DFT results

rev-vdW-DF2 run on a single B adatom on bare θ-TaN(0001), ending in Ta finished: shortest distance to an Ta atom at the transition state of the lowest-barrier hop = 2.13 Å, saddle-point height over the outermost atom of the clean surface, lowest-energy hopping path = 1.43 Å, q_Bader at the saddle point of the easiest hop = -0.95 e, unsigned Hirshfeld spin moment of the adatom in the transition state for the easiest hop = 0.00 Bohr magnetons
r2SCAN+rVV10 run on a single Ru adatom on Ta(110) with Sn in a quarter of its top layer (remark: probably depends on the cell's size; the added element's arrangement is assumed) finished: shortest distance to an Ta atom at the transition state of the lowest-barrier hop = 2.28 Å, saddle-point height over the outermost atom of the clean surface, lowest-energy hopping path = 1.26 Å, q_Bader at the saddle point of the easiest hop = -0.80 e, unsigned Hirshfeld spin moment of the adatom in the transition state for the easiest hop = 0.00 Bohr magnetons
r2SCAN+rVV10 run on isolated Mo adatom on Cu(111) whose top layer contains Ta at a fraction of 1/4 (remark: the adatom is metastable, as it's lower once it enters or rearranges the surface; the adatom is partly embedded, or the surface buckles under it; functionals disagree on its spin; the added element's arrangement is assumed) finished: nearest-neighbour distance to Ta at the preferred adsorption site = 2.29 Å, Δz from the clean surface's topmost atom, at the most stable binding site = 1.66 Å, Bader charge in the most favourable adsorption site = 0.16 e, size of the adatom's Hirshfeld spin moment at its lowest-energy binding site = 1.76 Bohr magnetons
r2SCAN+rVV10 run on single adatom of Mo on the W(110) substrate capped with one pseudomorphic Ta layer (remark: the added element's arrangement is assumed) finished: nearest-neighbour distance to Ta at the preferred adsorption site = 2.50 Å, Δz from the clean surface's topmost atom, at the most stable binding site = 1.87 Å, Bader charge in the most favourable adsorption site = -0.45 e, size of the adatom's Hirshfeld spin moment at its lowest-energy binding site = 0.00 Bohr magnetons